When the (001) facet of CdO (cadmium oxide) (P4_2/mnm) (7.2 Å film) is calculated with HSEsol, the calculated direct band gap is 1.765 eV. In experiments on CdO (Fm-3m), the smallest direct gap is 2.22 eV (polycrystal, optical, degenerate n-type, annealed at 800 C, Burstein shifted, photocurrent spectroscopy).

When a neutral H interstitial in Nb (Im-3m) (32-atom cell) is calculated with r²SCAN, the near-Fermi-level density of states (DOS, window half-width ≈ 0.4 eV) is 1.262 states/eV per atom.